With r2SCAN+rVV10, we obtain for C<sub>12</sub>H<sub>15</sub>ClN<sub>2</sub>O<sub>5</sub> [P-1, No. 2] a field gradient Vzz (Cl) of 35.5 ×10²¹ V/m², a field gradient's asymmetry (Cl) of 0.11, a quadrupole coupling size (Cl) of 70.1 MHz and a highest NQR line (Cl) of 35.1 MHz.
Calculations on BaTi<sub>4</sub>Te<sub>8</sub> [R-3m, No. 166] with r2SCAN+rVV10 yield a plasma frequency of 1.57 eV, a rms Fermi velocity of 2.28 ×10⁵ m/s, a resistivity times mean free path of 54.9 ×10⁻¹⁶ Ω m², a lowest plasma frequency of 0.28 eV, a highest plasma frequency of 1.92 eV and a resistivity times mean free path along best axis of 37.4 ×10⁻¹⁶ Ω m².
Calculations on Sr<sub>2</sub>CuOsO<sub>6</sub> [I4/m, No. 87] with r2SCAN+U yield a states at the Fermi level of 0.42 per eV per atom.
With r2SCAN+rVV10, we obtain for Cs2P3 [Fmmm] a mean electron mass of 0.64 m_e.
Calculations on PtTe<sub>2</sub>Se<sub>2</sub> [C2/m, No. 12] with r2SCAN+rVV10 yield a reflectance (450 nm) of 42 %, a reflectance (550 nm) of 47 %, a reflectance (633 nm) of 48 % and a reflectance (650 nm) of 48 %.
Calculations on Mg3Si2O5(OH)4 [P63cm] with r2SCAN+rVV10 shifted to the HSE06 gap yield a refractive index at 589 nm (across c) of 1.54 and a refractive index at 589 nm (along c) of 1.57. In the lab, Mg3Si2O5(OH)4 (antigorite) shows a refractive index of 1.55 (at 589 nm, single value).
Calculations on La<sub>2</sub>CeAlBr<sub>3</sub> [P4/mmm, No. 123] with r2SCAN+rVV10 yield a nearest neighbours (Ce–Al) of 3.06 Å and a nearest neighbours (La–Br) of 3.06 Å.
Calculations on MgIn<sub>2</sub>VF<sub>6</sub> [Fm-3m, No. 225] with r2SCAN+U yield an electron density of states mass of 0.64 m_e, an effective density of conduction states at 300 K of 1.3e+19 per cm³, a distance to the next conduction band of its spin of 1.27 eV, a distance to the conduction bottom of the other spin of 0.11 eV, a hole mass of 36 m_e and a hole density of states mass of 32 m_e.